Calculated properties

Q: What does r2SCAN give for Al2 Ge1 O4 in Ama2?
A: The field gradient Vzz (Al) is -2.35 ×10²¹ V/m², the field gradient's asymmetry (Al) is 0.46, the quadrupole coupling size (Al) is 8.33 MHz, the highest NQR line (Al) is 2.40 MHz, the field gradient Vzz (Ge) is -17.7 ×10²¹ V/m² and the field gradient's asymmetry (Ge) is 0.20.